Simulation summary

* Pb3Zr2TiO9 in Amm2, neutral Pb vacancy (site 2 of 2), 30-atom cell: hybrid DFT (HSE06) theoretical max. energy gap near EF 3.952 eV, theoretical E_LUMO − E_HOMO 0.000 eV
* (001) monoclinic Bi₃GaO₆ surface in No. 14, 8.1 Å thick film: hybrid DFT (HSE06) theoretical band gap Eg 3.51 eV
* CoSb2-type iridium pernitride, S-on-N substitution (site 1 of 2), 1 of 32 replaced: DFT (r2SCAN) lattice parameter a 4.867 Å, b 4.922 Å, c lattice constant 4.911 Å, mean distance between the dopant and the closest atom 1.627 Å, volumetric strain based on volume per atom 2.033 %
* trigonal Co₃Ni₂Pd₅ in No. 156: DFT-PBEsol electronic density of states near the Fermi level (within about 0.4 eV) 1.239 states/eV per atom, spin polarisation near the Fermi level -58.03 %, largest local magnetic moment (spin contribution) 2.013 μ_B
* orthorhombic Co₄Ir₂MoTa in No. 38, neutral Ir antisite on the Mo site, 32-site supercell, all Δμ = 0 relative to the elemental phases: DFT (r2SCAN) formation enthalpy 0.63 eV
* GdTiO3 in Pnma, (100) surface, 11.2 Å film: DFT-PBEsol (remark: doubtful) theoretical band gap Eg 0.00 eV
* MnIr2Al4 in R-3m, (0001) surface, 6.7 Å film: rev-vdW-DF2 work function Φ 4.23 eV
* C₂NiSc, thin film exposing the (100) face, ≈8 Å thick, Ni → Fe substitution at the outermost Ni sites: HISS electronic density of states near the Fermi level (within about 0.2 eV) 0.269 states/eV per atom, spin polarisation near the Fermi level -36.98 %, largest local magnetic moment (spin contribution) 2.854 μ_B